First-principles data

fluorine-on-oxygen substitutional defect in InGaZnO4 (amorphous), where the host O had one 1.91 Å bond to Zn and three bonds to In of 2.09, 2.18 and 2.27 Å by DD-PBE0 (remark: a learned potential made the glass; not checked against measurements; one site in one model) -> reaction energy of filling the O vacancy (negative if favourable) (from ½F2, charge 0 when empty and +1 when filled, Fermi level at the conduction band minimum) -3.53 eV, reaction energy of filling the O vacancy (negative if favourable) (from ½F2, charge +2 when empty and +1 when filled, Fermi level at the conduction band minimum) -5.65 eV